rock-salt TmTe in Fm-3m, no. 225, 4f electrons in the valence / r2SCAN+rVV10 / spin magnetic moment μS on the thulium atom 1.26 μB
hcp Tm in P63/mmc / optB86b-vdW (remark: 4f moments left out) / spin magnetic moment μS on the thulium atom 0.00 μB; vs lab value: ordered moment 7 μB (hexagonal, for Tm, neutron diffraction)